An Al atom (in C4H10AlO; bonded to O and C, and to 3 Cu of the surface) of the adsorbed product of the step AlMe2(OiPr) → AlMe(OiPr)* + Me* on bare Cu(111) (coverage 1.14 per nm²) was studied in RPBE ΔSCF on r2SCAN+rVV10 geometries (remark: not checked against measurements; the product may have lower forms), where its core-level Al 2p3/2 binding-energy shift (relative to Al bonded to O and 2 C in gaseous AlMe2(OiPr), after adding the adsorbate-free surface's work function) equals -1.85 eV.
A neutral N atom on C's site in diamond(001)-2×1, clean (1.01 nm² supercell) was studied in r2SCAN+rVV10 (remark: a carrier lies partly on the slab's underside; a structure isn't fully relaxed; includes a rearrangement of the surface; its electronic state is in doubt; the reference's carrier lies at the surface, so it depends on that one's depth), where its average N–host bond length, third atomic layer, beneath a dimer row equals 1.47 Å.
Platinum in an interstitial position (Pt$_{i}$) in α-Al$_{2}$O$_{3}$ (R$\bar{3}$c) (charge +1, spin 1/2, about C1 symmetry, nucleus: Pt with 5 O at 2.02 to 2.31 Å and 1 Al at 2.19 Å, part of the defect and with the most spin) was studied in PBEsol on HSE06 geometries (remark: transition-metal guests' couplings missed their lab check; the orbital term is left out, and may be large), where its axial component (A$_{∥}$ − A$_{iso}$)/2 of the ¹⁹⁵Pt hyperfine tensor equals -296 MHz.
Within LAK on r2SCAN geometries, a Ga atom (bonded to 5 O at 1.86 to 2.01 Å) in amorphous InGaO_x (In/Ga = 2/1) (defect-free, melt-quenched sample 8) (remark: such values missed their lab check; a learned potential made the glass) is found to have a ⁷¹Ga quadrupolar coupling constant C_Q of -9.5 MHz.